Within r2SCAN, an In atom (bonded to 5 O; 2.64 Å from the defect) at interstitial H (charge -1; as a hydroxyl; nearest metals In at 2.6 Å, In at 2.6 Å, Ga at 2.7 Å, Ga at 2.8 Å and In at 2.8 Å) in a-InGaZnO<sub>4</sub> at a low density of 5.24 g/cm³ (remark: such values missed their lab check, which had only other elements; a learned potential made the glass; metals trap two of the electrons, and in HSE06 such forms are almost never as stable as charge +1) is found to have an indium-115 quadrupolar coupling C_Q of 247 MHz and a η<sub>Q</sub> of 0.33.